First-principles data

the reaction SiI3* → SiI2* + I* on Si-terminated NbSi2(10-12) was studied in harmonic transition-state theory on rev-vdW-DF2 (remark: this method missed its lab check on barriers; the surface itself rearranges), where its log10 of the reverse rate constant in s⁻¹ at 300 °C, per site at unit coverages equals 6.6.

the decomposition of CH3CH* to CH2CH* and H* on the Sc/Si-terminated (010) surface of ScSi indexed with c < a < b was studied in rev-vdW-DF2, where its breaking C-H bond distance at the TS equals 1.75 Å, its magnitude of the imaginary vibrational wavenumber at the saddle point, slab kept rigid equals 737 cm-1, its Q_ads^TS (Bader, net) equals -1.19 e and its ZPE(TS) − ZPE(reactant state) equals -0.12 eV.

an unsupported w-ZnO(0001) film (P6_3mc, 3 cation layers) (2×2 cell (36 Å²), adsorbed ion pairs at 2 per cell, F⁻ on the positive face, H⁺ on the negative face) was studied in r²SCAN+rVV10 (remark: not checked against measurements; sensitive to the arrangement of H), where its ΔE_vac (P+ surface minus P− surface) equals 1.77 eV.

Within ωB97X-D3(BJ), gaseous CH2SH⁻ (singlet, anion of: sulfanylmethyl radical) is found to have a stockholder (Hirshfeld) charge on the CH2 group of -0.62 e and a stockholder (Hirshfeld) charge on the SH group of -0.38 e.

(cyclopentadienyl)tris(dimethylamido)hafnium adsorbed on a full inhibitor layer of pyrrole (bound by pyrrole + OH* → C4H4N* + H2O; 3.3 per nm²) on a-HfO2 (6.7 OH/nm²) (1.19 nm² supercell) was studied in transition-state theory on optB88-vdW//r²SCAN+rVV10 (remark: not checked against measurements; one patch of a glass that a learned potential made; with estimated vibrations), where its Arrhenius E_a for molecular desorption at 250 °C equals 1.15 eV, its log10 of the rate coefficient for molecular desorption in s⁻¹ at 150 °C equals 5.3, its log10 of the rate coefficient for molecular desorption in s⁻¹ at 250 °C equals 8.0 and its log10 of the rate coefficient for molecular desorption in s⁻¹ at 350 °C equals 9.8.

Within CCSD(T)//ωB97X-D3(BJ), the protonolysis reaction TiI4(g) + HCOOH(g) → Ti(HCOO)I3(g) + HI(g) (remark: the same calculation in ωB97M-V missed its lab check on activation energies; its basis overbinds saddles with such heavy atoms, so the barrier is probably too low) is found to have an enthalpy of the singlet transition state relative to the separated reactants at 298 K of 33.4 kJ/mol.

Within harmonic transition-state theory on rev-vdW-DF2, cleavage of chlorine from surface-bound Al(C2H5)Cl2, with Al(C2H5)Cl and Cl both staying adsorbed, on θ-CuAl2(001) terminated by aluminum (remark: this method missed its lab check on barriers) is found to have a log10 of the forward rate coefficient in s⁻¹ at 200 °C of 10.0, a log10 of the forward rate coefficient in s⁻¹ at 300 °C of 10.5, a log10 of the forward rate coefficient in s⁻¹ at 400 °C of 10.9, a log10 of the reverse rate constant in s⁻¹ at 300 °C, per site at unit coverages of 11.1 and a log10 of the reaction probability per gas-surface collision at 300 °C of 0.0.

An O atom (bonded to 1 In and 3 Zn at 1.95 to 2.48 Å) in indium zinc oxide (amorphous, 1 In per 1 Zn) (pristine structure from quench run 4) was studied in r²SCAN with semicore states (remark: such values missed their lab check; a learned potential made the glass; the sign means little, as η is near 1), where its electric quadrupole coupling constant C_Q of the O-17 nucleus equals 4.19 MHz.

the reactant complex of the gas-phase protolysis Rh(C2H4)2Cp + HCOOH → Rh(C2H4)2(HCOO) + CpH (singlet state) was studied in PW6B95-D3(BJ)//ωB97X-D3(BJ) (remark: not checked against measurements), where its relative enthalpy ΔH at 298 K (isolated reactants taken as zero) equals -35.2 kJ/mol.

Within rev-vdW-DF2, AlCp adsorbed on Al/Sc-terminated Al3Sc(111) is found to have a change in zero-point energy upon adsorption of 0.03 eV, a net charge of the adsorbed species by Bader analysis of 0.03 e, a work function shift on adsorption at 1 adsorbate per 1.16 nm² of -0.46 eV and a harmonic ν_max of the adsorbate of 3152 cm-1.

Within LAK on r²SCAN geometries, a Zn atom (bonded to 3 O and 1 H; to 4 O without the defect; 1.71 Å from the defect) at an O vacancy holding two H (charge 0; as two H on metals; the missing O was bonded to 1 In, 1 Ga and 2 Zn; nearest metals Ga at 1.9 Å, Zn at 2.2 Å, In at 2.4 Å, Zn at 2.5 Å and Ga at 3.5 Å) in amorphous InGaZnO4 (cooled at 3 K/ps) (remark: such values missed their lab check; a learned potential made the glass) is found to have a ⁶⁷Zn quadrupole coupling C_Q (eQV_zz/h) of 12.6 MHz.

the nitrogen–nickel neutral-atom pair in isolation (lowest potential curve found, separated-atom asymptote set to zero) was studied in scalar-relativistic MP2 (remark: not checked against measurements; far from CCSD(T), as second order isn't enough), where its interaction energy at a separation of 1.2 Å equals 1.432 eV, its interaction energy at a separation of 1.3 Å equals -2.405 eV and its interaction energy at a separation of 1.4 Å equals -4.268 eV.